Calculated properties

ordered Cd0.75Hg0.25Te (space group #215) by PBEsol+D3(BJ) => mixing energy relative to CdTe and HgTe in the F-43m structure 2.718 meV atom⁻¹
CdHgTe2 (space group P-4m2) by LDA (remark: doubtful: it includes the strain energy of another functional's geometry) => mixing energy relative to CdTe and HgTe in the F-43m structure 4.594 meV atom⁻¹